First-principles data

* rutile GeO2, Cr_Ge defect, ground-state structure at each charge state q: hybrid DFT (HSE06) (remark: the supercell may bias an open shell's anisotropy; not checked against measurements) ε(+1/0) − E_VBM at ΔV/V = -1.5% (hydrostatic) 0.223 eV, ε(+1/0) − E_VBM at ΔV/V = +1.5% (hydrostatic) 0.208 eV, (+1/0) charge transition level above the VBM at -2% biaxial strain in the (001) plane 0.221 eV, (+1/0) charge transition level above the VBM at +2% biaxial strain in the (001) plane 0.277 eV, (+1/0) charge transition level above the VBM at -1% strain under uniaxial stress along [100] 0.217 eV, (+1/0) charge transition level above the VBM at +1% strain under uniaxial stress along [100] 0.224 eV
* trisilylamine adsorbed on Si(100)-(2×1), with one F on each dimer atom, coverage 0.85 per nm², intact: HSE06-D3//r²SCAN+rVV10 (remark: not checked against measurements; at best metastable, as a reacted form is lower in r2SCAN+rVV10) adsorption energy, negative when adsorption is favourable -0.56 eV
* Ni (space group Fm-3m, No. 225), kink in the {100}-microfaceted close-packed step (A step) on the (111) surface, calculated on vicinal (659) with 8.1 Å wide terraces and a kink–kink distance of 8.6 Å, no reconstruction: r²SCAN+rVV10 on rescaled PBEsol geometries (remark: this method missed its lab check) kink formation energy E_k 175 meV, estimated mean separation of thermally excited kinks (25 °C, independent-kink approximation) 110 nm, estimated mean separation of thermally excited kinks (200 °C, independent-kink approximation) 9.2 nm, estimated mean separation of thermally excited kinks (400 °C, independent-kink approximation) 2.8 nm
* fragmentation of cyclo[CH(SiI2)CHCHCHCH] into Cp and SiI2 (all species adsorbed) on the (210) plane of HfSi (Si termination, axes ordered b < c < a): harmonic transition-state theory on RPBE//rev-vdW-DF2 log10 of the forward rate constant in s⁻¹ at 200 °C 8.7, log10 of the forward rate constant in s⁻¹ at 300 °C 9.4, log10 of the forward rate constant in s⁻¹ at 400 °C 10.0, log₁₀(k_−1/s⁻¹), reverse step, per site with θ = 1 for each reacting adsorbate, T = 300 °C 5.2
* solid In2(dmae)2(Me)4, molecular crystal, space group Pna21: PBE0-D4//rev-vdW-DF2 (remark: the same calculation in rev-vdW-DF2 missed its lab check on differences between like compounds; melting and decomposition are ignored; this method overstates metal-organics' vapor pressures, on average over tenfold) log₁₀[p_vap(25 °C)/Pa] 0.0, log₁₀[p_vap(50 °C)/Pa] 1.4, log₁₀[p_vap(100 °C)/Pa] 3.6, log₁₀[p_vap(150 °C)/Pa] 5.3, T_sub(P_vap = 1 Torr) 339 K
* gas-phase reaction MoCl5 + Si(OSiH3)3 → MoCl4 + SiCl(OSiH3)3, second reactant: a molecular model of an E′ centre, which is a threefold Si with an unpaired electron; surface modeled: silica: ωB97X-D3(BJ) ΔS_rxn at 298 K and 1 bar -18.1 J/(mol K)
* a-GeS2, one triplet O2 molecule, in the limiting constriction of one cell, whose centre lies 2.62 Å from the nearest atom of the undistorted network, shortest contact 2.84 Å for O···S: r²SCAN+rVV10 (remark: a learned potential made the glass; the search can miss sites where the gas takes an electron or reacts; the top is approximate, as no saddle converged) length of the diffusive jump over the energy barrier 8.3 Å, maximum net host-atom displacement Δr_max for the jump 0.2 Å, activation energy for that single hop out of the shallower well (coarser computational settings) 0.35 eV, diffusion barrier of that individual hop from its more stable site, with coarser settings 0.48 eV
* the aqueous cleavage of the Si-N bond of Si(OH)2F-NHSiH3 (a cluster model of silicon nitride) by two HF, 3 further explicit waters, etchant at 1 mol/L, its parts already together, an alternative to the lowest path found, associative path: LC-ωPBE-D3(BJ)/SMD//B3LYP-D4 (remark: this method missed its lab check; ωB97M-V's Si-N barriers are far below those from measured etch rates) ΔG‡ at 25 °C (maximum rise in G from the reactants or any prior minimum) 48.0 kJ mol⁻¹
* Ta4N3 (space group I4/mmm), interstitial Pt, vacancy-ordered rock-salt structure: RPBE on r²SCAN geometries (remark: not checked against measurements) dissolution energy of Pt, referenced to bulk Pt 4.40 eV
* hydroxylated m-HfO2(001) with 7.6 bridging OH/nm², band of the Hf-Cl stretch of Cl bonded to two Hf (one mode per cell) at the reacting site after the step O-H* + HfCl4 → O-HfCl3* + HCl, cell covering 1.1 square nanometres: r²SCAN+rVV10 (remark: not checked against measurements; the product may have lower forms; less sure, as it couples to atoms that were held) per-cell infrared absorption intensity for light polarized normal to the surface 3.1 km/mol
* the reaction RhF6* + Al* → RhF5* + AlF* on Rh(111) precovered with 11.9 Al per nm², 1.01 nm² cell: harmonic transition-state theory on optB88-vdW//rev-vdW-DF2 (remark: the same calculation in rev-vdW-DF2 missed its lab check on clean surfaces' barriers; it may split as it lands; the surface itself rearranges; the layer rearranges into a higher form than its reference, and a lower one may exist; the search may have missed a lower arrangement of the layer; the saddle is mainly another motion than the bond's breaking; may be too fast, as any rise to the separated fragments isn't counted; further bonds break past the saddle) log₁₀(k_1/s⁻¹), forward step, per site with θ = 1 for each adsorbed reactant, T = 200 °C 9.1, log₁₀(k_1/s⁻¹), forward step, per site with θ = 1 for each adsorbed reactant, T = 300 °C 9.7, log₁₀(k_1/s⁻¹), forward step, per site with θ = 1 for each adsorbed reactant, T = 400 °C 10.1
* gaseous SnCl3(hfac), name: trichloro(hexafluoroacetylacetonato)tin: binary-encounter-Bethe (BEB) theory on Hartree-Fock orbitals with an ωB97M-V threshold (remark: not checked against measurements) 100 eV total electron ionisation (EI) cross-section 25.3 Å², 200 eV total electron ionisation (EI) cross-section 21.8 Å², 500 eV total electron ionisation (EI) cross-section 13.7 Å², 1000 eV total electron ionisation (EI) cross-section 8.54 Å²
* heavily Sb-doped Si3Ge (P-4m2) with 1.56% substitution on the Ge sublattice (1.9×10²⁰ cm⁻³), neutral dopants arranged periodically in an ordered alloy, fixed undoped r2SCAN cell, without spin-orbit interaction: TASK on r²SCAN geometries (remark: the same calculation in HSE06 missed its lab check; the sampled k-points may miss some valleys) m*_opt (undoped host + jellium, same electron concentration) 0.445 mₑ, unscreened ω_p of the jellium-compensated pristine host at equal electron concentration 0.764 eV
* Ir(111) slab with a p(2×2) array of O adatoms in threefold fcc positions (¼ monolayer), N atom (bonded to H and 2 C, and to Ir of the surface) of intact adsorbed HNEtMe, adsorbate coverage of 0.98 per nm²: PBEsol ΔSCF on r²SCAN+rVV10 geometries (remark: its lab check passed, but had no case like this) N 1s binding energy (referenced to the Fermi level, calibrated to one measured line) 399.77 eV
* wurtzite GaN (space group P63mc), Li on Ga's site next to interstitial Li, charge 0, spin 1/2, about Cs symmetry, nucleus: Ga with 4 N at 1.93 to 1.96 Å, 1.94 Å from the atom with the most spin: r²SCAN on HSE06 geometries ⁶⁹Ga nuclear quadrupole coupling eQV_zz/h 14.0 MHz, spin density integrated over the atom's Voronoi cell -0.009 electrons
* β-Ga2O3 (space group C2/m, No. 12), Au_Ga defect, octahedral Ga site, neutral charge state: DFT (PBEsol) Au–O distance to the 2 nearest O neighbors 2.00 Å, Au–O stretching force constant for the 2 nearest O neighbors 14.3 eV/Å², Au–O distance (3rd nearest O atom) 2.02 Å, Au–O bond-stretching force constant k (3rd closest O atom) 12.6 eV/Å², d(Au–O) for the 4th nearest O atom 2.04 Å, k_stretch(Au–O) for the 4th nearest O 11.3 eV/Å²
* cleavage by F⁻ with NH4⁺ of the Si–N bond of Si(OSiH3)2(NH2)–NHSiH3, a silicon oxynitride cluster, in aqueous medium, extra explicit H2O: 3, etchant: 1 mol/L, preassociated, mechanism: associative: LC-ωPBE-D3(BJ)/SMD//B3LYP-D4 (remark: this method missed its lab check) Gibbs energy change ΔG for forming the prereaction complex from the separated reactants at 25 °C 28.4 kJ mol⁻¹, G_rel of the 1st TS (forming Si–F bond, 25 °C, zero at separated reactants) 43.9 kJ mol⁻¹, ΔG(INT1, adduct) at 25 °C relative to separated reactants 25.9 kJ mol⁻¹, TS2 free energy referenced to the free reactants (H-transfer step, T = 25 °C) 25.7 kJ mol⁻¹, ΔG(separated reactants → adduct Int2) at 25 °C 10.6 kJ mol⁻¹, TS3 free energy referenced to the free reactants (Si-O bond making, 25 °C) 46.4 kJ mol⁻¹
* SiO2(101) (α-cristobalite, 4.9 single silanols/nm²), band of the antisymmetric Si-C stretch of CH3 bonded to Si (mixed with the rock of CH3 bonded to Si; one mode per cell) at the reacting site before the step O-SiMe3* + ZnEt2 → O-ZnEt* + SiMe3Et (earlier: SiMe3(NMe2) binds at O-H and loses NMe2 as HNMe2), cell covering 1.6 square nanometres: DFT (PBEsol) (remark: such values missed their lab check in r2SCAN+rVV10; less sure, as it couples to atoms that were held) harm. freq. 670 cm^-1
* amorphous InGaZnO4 of low density (4.75 g/cm³), Zn atom (neighbours O at 1.93, 2.01 and 2.08 Å; H at 1.58 Å; nearest metal Zn at 3.07 Å; 1.58 Å from the defect) at two interstitial H from a split H2 (charge 0; as one H on metal and a hydroxyl; the metals nearest to either H are Zn at 1.6 Å, Ga at 2.5 Å, Zn at 2.5 Å, Ga at 3.2 Å and In at 3.7 Å): DFT (r2SCAN) (remark: not checked against measurements; a learned potential made the glass; with the core hole its sign may differ) initial-state Zn 1s binding energy relative to the average for zinc in the defect-free film -0.33 eV, initial-state Zn 1s core-level binding energy shift relative to the same atom in the defect-free structure -0.48 eV
* clean (0001) surface of ruthenium, band of the Ru-F stretch of F bonded to Mo and Ru (mixed with the antisymmetric Mo-F stretch of F bonded to Mo and Ru; 3 modes per cell) at the reacting site after the step MoF6 → MoF5* + F*, cell covering 1.0 square nanometres: r²SCAN+rVV10 (remark: not checked against measurements; the product may have lower forms) per-cell infrared absorption intensity for light polarized normal to the surface 12 km/mol
* NbAs (space group I41md, No. 109), unsupported (001) film with a thickness of 2.95 nm, made, thickness: 20 atomic layers, termination: asymmetric (Nb on top), top-side adsorbate: ordered F at 8.3 atoms/nm², temperature: 300 K, transport axis: in-plane <100> with the lower conductance: RPBE on rescaled r²SCAN geometries (remark: not checked against measurements) ballistic conductance per unit width 5.45 G₀/nm, G_ballistic/A 0.142 ×10¹⁵ S/m², (G_bal/A)/(G_bal/A)_bulk 2.66, relative conductivity σ/σ_bulk (constant-τ approximation, same τ for both) 1.78, ballistic conductance normalized to the clean-film value in the same crystallographic direction 0.715
* 3C polytype of SiC (F-43m) in which zinc substitutes for 1.56% of the carbon atoms (7.6×10²⁰ dopants per cm³), regularly spaced neutral dopants, constrained to the pristine r2SCAN cell, no SO coupling: LAK on r²SCAN geometries (remark: not checked against measurements) computed bandgap of the undoped material 2.134 eV
* the second transition state in the aqueous cleavage of the Si-N bond of SiF3-N(CH3)2 (a cluster model of SiCN) by HF2⁻, 3 further explicit waters, etchant at 1 mol/L, associative path; at this point: 2 H transfers: ωB97M-V/SMD//B3LYP-D4 Si-N Wiberg bond order (bond to the leaving group) 0.62, IAO charge on the central Si atom 2.01 e, IAO atomic charge on the departing N atom -0.63 e
* non-crystalline In–Ga–Zn oxide with [In]:[Ga]:[Zn] = 1:4:1, O atom (bonded to 2 In, 1 Ga and 1 Zn at 1.96 to 2.23 Å), pristine structure from quench run 8: HSE06 on r²SCAN geometries (remark: such values missed their lab check; a learned potential made the glass) oxygen-17 quadrupolar coupling C_Q 2.24 MHz